triclinic ordered AgTe0.25S1.75 in P1, #1
functional: PET-OMat-S (machine-learned potential)
remark: doubtful: the cell and its end members may not have kept one structure
mixing enthalpy with respect to Cc AgS2 and Cc AgTe2: -27.22 meV per atom